{"compound": "(PH₄)Cl·3HF", "space_group": "P1, no. 1", "system": "wavelength: 1064", "method": "crystal optics for second-harmonic generation (r2SCAN+rVV10's bands, shifted to HSE06's gap)", "walk-off of the best phase-matched direction at 1064 nm [degrees]": 1.0, "birefringence at 1064 nm": 0.048, "shortest phase-matched harmonic [nm]": 275}